KGeO$_{6}$I in P312, (11$\bar{2}$0) slab, 5.0 Å thick; DFT (LDA) (remark: doubtful: it includes the strain energy of another functional's geometry); E$_{surf}$: 0.97 J m⁻²
Zr$_{2}$IrP in P2$_{1}$/m, (010) slab, 7.6 Å thick; rev-vdW-DF2 (remark: doubtful: it includes the strain energy of another functional's geometry); E$_{surf}$: 2.04 J m⁻²
Ti$_{2}$PtNiAl$_{2}$ in P$\bar{6}$m2, (11$\bar{2}$0) slab, 4.3 Å thick; EAM (force field); E$_{surf}$: 1.22 J m⁻²
HfTa3Si2 in Fmm2, (110) surface, 8.8 Å film; PET-OMAD-S (machine-learned potential); E$_{surf}$: 2.54 J m⁻²
RhPd$_{4}$Ni$_{4}$ in I4/mmm, (110) slab, 11.2 Å thick; MACE-MPA-0 (machine-learned potential); E$_{surf}$: 1.60 J m⁻²
InGaP$_{2}$ in Cm, (010) slab, 4.0 Å thick; PET-OMat-S+D3(BJ) (machine-learned potential); E$_{surf}$: 0.74 J m⁻²
PdAg$_{3}$ in Pmmn, (100) slab, 7.0 Å thick; DFT-HSE06 (remark: doubtful: it includes the strain energy of another functional's geometry); E$_{surf}$: 0.89 J m⁻²
V3W3Mo2 in Immm, (010) surface, 10.9 Å film; vdW-DF3-opt2 (remark: doubtful: it includes the strain energy of another functional's geometry); E$_{surf}$: 3.26 J m⁻²
GaVO$_{4}$ (gallium orthovanadate) in Cmcm, (110) slab, 9.2 Å thick; DFT-PBEsol; E$_{surf}$: 2.05 J m⁻²
Nb$_{2}$NiAs in P2$_{1}$/m, (010) slab, 7.2 Å thick; BEEF-vdW (remark: doubtful: it includes the strain energy of another functional's geometry); E$_{surf}$: 2.20 J m⁻²
Ca$_{2}$MgS$_{3}$ in Immm, (010) slab, 13.8 Å thick; WC; E$_{surf}$: 0.51 J m⁻²
Y3Ni2Si2 in Immm, (100) surface, 10.0 Å film; DFT-HSE06 (remark: doubtful: it includes the strain energy of another functional's geometry); E$_{surf}$: 1.55 J m⁻²